surface reaction between MoOCl4* and Si(CH3)3* giving MoOCl3* and SiCl(CH3)3* on molybdenum (110) | rev-vdW-DF2 (remark: this method missed its lab check; the barrier may be far too high, as the path may not begin at the reactant's lowest pose; only an estimate, as no saddle converged) | activation barrier from reactants adsorbed at infinite separation: 2.29 eV
Pd_i in amorphous TiN, atom relaxed after insertion at the largest voids, unweighted mean over sites | PBEsol on r2SCAN geometries (remark: the same calculation in r2SCAN missed its lab check; a learned potential made the glass; the glass settled further at some sites; single hops understate the barrier to diffusion) | minimum migration energy for one hop: 2.28 eV | dissolution energy at the saddle point of the lowest-barrier hop, relative to bulk Pd: 2.11 eV
a-Si3N4 with 4.3 NH2/nm² and 4.3 NH/nm², bis(2,4-dimethylpentadienyl)ruthenium adsorbed on a full inhibitor layer of acetic acid (bound by AcOH + NH2* → C2H3O2* + NH3; 4.3 per nm²), supercell area of 1.16 nm² | HSE06-D3(BJ)//r2SCAN+rVV10 (remark: not checked against measurements; one patch of a glass that a learned potential made; the slab has a lower form) | molecular ΔE_ads (negative for binding): -0.77 eV
amorphous 1:1:4 indium-gallium-zinc oxide, Ga atom (bonded to 4 O; 2.97 Å from the defect) at an O vacancy (charge +2; the missing O was bonded to 1 In and 3 Zn; nearest metals In at 1.6 Å, Zn at 2.5 Å, Zn at 2.5 Å, Zn at 2.7 Å and Ga at 3.0 Å) | HSE06 on r2SCAN geometries (remark: such values missed their lab check; a learned potential made the glass) | NQCC C_Q for Ga-71: 9.7 MHz
Hf2Si2O5N2 in non-crystalline form, reaction Hf-N + NH3 → Hf-NH2 + H-N of one molecule with one Hf-N bond, at one Hf–N bond taken as typical, 2 Å long and at 100° and 139° to the leaving atom's other bonds, attacked Hf coordinated to 5 O and 1 N, leaving N to 2 Si and 1 Hf | r2SCAN+rVV10 (remark: barely checked against measurements; a learned potential made the glass; other bonds change too; probably about 0.2 eV too low, to judge by coupled cluster on molecules; the search is unsure in glasses with a metal; the attacked bond doesn't fully break; a higher saddle may lie on the way) | transition-state energy relative to the gas-phase molecule and pristine glass: 1.68 eV
the reaction AlF2* → AlF* + F* on Al/Ir-terminated IrAl(110) | harmonic transition-state theory on rev-vdW-DF2 (remark: this method missed its lab check on barriers) | log₁₀ of the forward rate constant k_f (s⁻¹) at 200 °C: 2.7 | log₁₀ of the forward rate constant k_f (s⁻¹) at 300 °C: 4.6 | log₁₀ of the forward rate constant k_f (s⁻¹) at 400 °C: 5.9 | base-10 logarithm of the per-site reverse rate constant in s⁻¹ at 300 °C and unit coverages: 11.2
amorphous ternary oxide containing indium and gallium in a mole ratio of 2 to 1, O atom (bonded to 2 In and 2 Ga; 3.70 Å from the defect) at interstitial H (charge +1; as a hydroxyl; nearest metals Ga at 2.4 Å, In at 2.7 Å, Ga at 2.8 Å, Ga at 3.0 Å and In at 3.2 Å) | r2SCAN meta-GGA (remark: such values missed their lab check; a learned potential made the glass) | C_Q(¹⁷O): -1.96 MHz | η (EFG): 0.74
β-MoSi2 (P6222), interstitial Na | r2SCAN meta-GGA (remark: the guest may have taken a host atom's site; this charge state isn't settled; may be far off, from a poor partition) | Q_Bader(Na), q = -1: 0.71 e
aqueous [Pb(NH3)(OH)(H2O)2]⁺, seesaw, singlet | B3LYP-D4/C-PCM with 12 explicit outer waters | avg. d(Pb–NH3): 2.484 Å | average Pb–O(hydroxide) bond length: 2.274 Å | average Pb–OH₂ bond length: 2.646 Å | hydrogen-bond number N_HB (donor: solute, acceptor: outer waters): 5 | count of accepted hydrogen bonds from outer-sphere water: 4
gas-phase reaction AlH3(CO) → AlH3 + CO | CCSD(T)//PBE0-D3(BJ) | ΔH_diss(298 K) of the bond: 39.5 kJ mol⁻¹
bare Cu(111), reaction Hf(NMe2)4 → C8H23HfN4* + H* (by C-H scission; Hf(NMe2)4 = tetrakis(dimethylamido)hafnium) at a full inhibitor layer of methanethiol (bound by MeSH → CH3S* + ½ H2; 6.1 per nm²), less one molecule per cell,, 1.48 nm² cell | r2SCAN+rVV10 (remark: not checked against measurements; the inhibitors move aside, over an unknown barrier) | E_TS relative to the separated reactants: 0.07 eV | surface reaction barrier starting from the adsorbed state: 0.86 eV
reaction Ru(chd)(CO)3* + O* → Ru(cyclo[CH2CHCHCHCHCH])(CO)3* + OH* on Ru(10-15), chd: 1,3-cyclohexadiene | rev-vdW-DF2 (remark: this method missed its lab check; the barrier may be far too high, as the path may not begin at the reactant's lowest pose) | activation barrier from reactants adsorbed at infinite separation: 1.42 eV
thermal ALD of RuSi on Ru/Si-terminated CsCl-type RuSi(110) from [RuCl2(CO)3]2, then SiH3CH3, doses: 10 Pa for 2 s then 100 Pa for 10 s, with 5 s purges | a mean-field microkinetic model on r2SCAN+rVV10//rev-vdW-DF2 (worse than guessing on published processes) (remark: this model missed its lab check; growth from the precursor alone may be false; the model has no sink for the precursor's carbon, so any that stays limits growth; saturation is unsure, as dense layers rebuild the surface; no growth of RuSi, with solid C favoured; that may be false, as this functional puts deposition too far uphill; the cycles swing, perhaps falsely, and their mean is taken) | net number of Ru atoms deposited per unit area per cycle at 100 °C: 0.14 atoms/nm² | net number of Si atoms deposited per unit area per cycle at 100 °C: 0.00 atoms/nm²
bare W(110), reaction HfCl4 → HfCl3* + Cl* at a full inhibitor layer of pentanenitrile (bound by BuCN → C5H8N* + ½ H2; 2.7 per nm²), 1.48 nm² cell, gas at 10 Pa | transition-state theory on optB88-vdW//r2SCAN+rVV10 (remark: not checked against measurements; from a constrained structure, not a true saddle; the product can fall back, so it assumes a further step that takes 1 s; the top may be a constrained point on the way into the layer; with estimated vibrations) | common logarithm of the net per-site reaction rate in s⁻¹ at 150 °C, competition from other reactions ignored: -5.5 | common logarithm of the net per-site reaction rate in s⁻¹ at 250 °C, competition from other reactions ignored: -7.1 | common logarithm of the net per-site reaction rate in s⁻¹ at 350 °C, competition from other reactions ignored: -8.2
TiN (Fm-3m), in shear on (110) along [1-10], other stresses relaxed | RPBE (remark: past the first instability in r2SCAN) | shear stress (true) at 14% applied shear strain: 23.6 GPa | shear stress (true) at 17.5% applied shear strain: 25.3 GPa | shear stress (true) at 21% applied shear strain: 25.4 GPa | shear stress (true) at 24.5% applied shear strain: 24.5 GPa
gaseous SiCl2(NH2)⁻, singlet, anion of: amidodichlorosilicon | ωB97X-D3(BJ) | Hirshfeld charge on Si: -0.05 e | min. signed Hirshfeld charge on one Cl atom: -0.39 e | highest q_Hirshfeld among the Cl atoms: -0.33 e | amido ligand charge (Hirshfeld): -0.23 e
amorphous SiO2 with 4.1 OH/nm², WCl5 adsorbed on a full inhibitor layer of acetic acid (bound by AcOH + OH* → C2H3O2* + H2O; 3.4 per nm²), supercell area 1.45 nm², p_gas = 10 Pa | transition-state theory on r2SCAN+rVV10 (remark: not checked against measurements; one patch of a glass that a learned potential made; the slab has a lower form; with estimated vibrations) | lg θ_eq for molecular adsorption at 400 °C, with no reactions considered: -4.0
amorphous InGaZnO4 of low density (4.75 g/cm³), O atom (bonded to 1 In, 1 Ga and 1 Zn; 3.39 Å from the defect) at an O vacancy holding one H (charge +1; as H on metal; the missing O was bonded to 2 Ga and 1 Zn; nearest metals Zn at 2.0 Å, Ga at 2.5 Å, Ga at 3.3 Å, In at 3.6 Å and In at 3.7 Å) | r2SCAN meta-GGA (remark: not checked against measurements; a learned potential made the glass; includes a lasting rearrangement of the glass; without the cell's charged background, about 0.2 eV higher per unit of positive charge; with the core hole its sign may differ) | O 1s binding energy shift in the initial-state approximation, relative to the O mean in the pristine film: -0.21 eV | initial-state chemical shift of the O 1s XPS binding energy from the same atom's defect-free value: -0.36 eV
reaction Ru(EtCp)* → Ru(cyclo[C(CHCH3)CHCHCHCH])* + H* on Al-terminated RuAl(100) | harmonic transition-state theory on RPBE//rev-vdW-DF2 | log₁₀ of the forward rate constant k_f (s⁻¹) at 200 °C: 0.6 | log₁₀ of the forward rate constant k_f (s⁻¹) at 300 °C: 2.8 | log₁₀ of the forward rate constant k_f (s⁻¹) at 400 °C: 4.3 | base-10 logarithm of the per-site reverse rate constant in s⁻¹ at 300 °C and unit coverages: 9.0
polar orthorhombic (Pca21) Hf0.5Zr0.5O2 with uncompensated vacancies on 3.12% of the O sites, (111) film at 0% biaxial strain, one quasi-random Hf16Zr16O62 cell | r2SCAN+rVV10 | Hf effective coordination number: 6.7 | mean bond length around Hf: 2.133 Å | Zr effective coordination number: 6.4 | mean bond length around Zr: 2.140 Å | O effective coordination number: 3.4 | mean bond length around O: 2.135 Å
enol acetylacetone adsorbed on clean Pd(111), not dissociated, surface concentration 0.95E14 cm-2 | r2SCAN+rVV10 | shortest bond from adsorbate C to surface Pd: 2.19 Å | shortest bond from adsorbate O to surface Pd: 2.17 Å | maximum change in C–O bond length upon adsorption: 0.063 Å | largest change in C–C bond distance upon adsorption: 0.054 Å | maximum change in O–H bond length upon adsorption: -0.036 Å
a free-standing (011) film of 7 cation layers cut from antipolar orthorhombic (Pbca) HfO2, indexed on a 10.0 × 5.2 × 5.0 Å cell, bare | r2SCAN+rVV10 (remark: not checked against measurements) | surface stress along the 7.25 Å cell edge (tensile positive): 5.75 N/m | tension-positive surface stress at right angles to the cell's 7.25 Å side: -0.90 N/m | magnitude of the surface shear stress along the 7.25 Å cell edge: 0.01 N/m
interstitial H in amorphous In-Ga-Zn-O with an In:Ga:Zn atomic ratio of 2:1:3, model 5 (162 atoms/cell), Fermi level at E_C, reservoir ½H2 | HISS (remark: a learned potential made the glass; the activation energy is too high, to judge by measurements; the highest saddle's energy is only estimated) | formation energy of the most stable site plus percolation barrier for migration, charge +1: 0.49 eV
twofold-coordinated O with a dangling bond (bonded to two Al) near the a-Al2O3/monolayer-MoS2 interface, within non-crystalline Al2O3, 1.2 Å from interface no. 1 | HSE06+D3(BJ) (remark: one site in one model; a metastable level; this method missed its lab check) | CTL (0/-1) referenced to the VBM of single-layer MoS2: 0.31 eV
first transition state in the aqueous cleavage of the Si-O bond of Si(C3H7)(OH)2-OSiH3 (a cluster model of a low-k film or a silane's monolayer) by OH⁻, 3 further explicit waters, etchant at 1 mol/L, associative path; at this point: Si-O forms | ωB97M-V/SMD//B3LYP-D4 | Wiberg bond order between the central Si and the leaving O: 0.62 | charge of the central Si in Knizia's intrinsic atomic orbital scheme: 1.78 e | charge of the departing O atom in the intrinsic atomic orbital basis: -1.03 e | WBI(Si–O, forming): 0.23
gaseous GeBr2, name: dibromogermylene | ωB97M-V without VV10//ωB97X-D3(BJ) (remark: not checked against measurements) | static electronic polarizability (α_xx + α_yy + α_zz)/3: 11.5 Å^3
Nb2SnC MAX phase | RPBE (remark: not checked against measurements) | electron-phonon coupling strength λ: 0.426 | a-axis transport EPC constant: 0.454 | λ_tr along the c axis: 0.480 | ω_ln (log-averaged phonon frequency): 22.1 meV
bare Pt(111), MoO2Cl2 adsorbed on a full inhibitor layer of (dimethylamino)trimethylsilane (bound by SiMe3(NMe2) → SiC5H14N* + ½ H2; 1.8 per nm²), 1.67 nm² cell | optB88-vdW//r2SCAN+rVV10 (remark: not checked against measurements) | molecular ΔE_ads (negative for binding): -0.73 eV
Mg(NCO)⁻ + Cl dissociation channel of electron attachment to an isolated MgCl(NCO) molecule | CCSD(T)//ωB97X-D3(BJ) (remark: not checked against measurements) | reaction threshold energy from thermochemistry at 0 K: 3.07 eV
gas-phase electron–RuI2(CO)2 collision process yielding the RuI(CO)2⁺ fragment ion, a neutral I atom and 2 free electrons | B2GP-PLYP-D3(BJ)//ωB97X-D3(BJ) (remark: not checked against measurements) | reaction threshold energy from thermochemistry at 0 K: 10.58 eV
aqueous C6H5O7³⁻, singlet, protonated at alcohol O; ligand, in any protonation state: citrate | ωB97M-V/SMD//B3LYP-D4 with 12 explicit outer waters | mean sum of IAO partial charges on the outer water molecules: -0.86 e
gas-phase dissociative ionization e⁻ + TiCl4(NMe3) → TiCl3(NMe3)⁺ + Cl + 2 e⁻ | PBE0-D3(BJ)//ωB97X-D3(BJ) (remark: not checked against measurements) | reaction threshold energy from thermochemistry at 0 K: 9.97 eV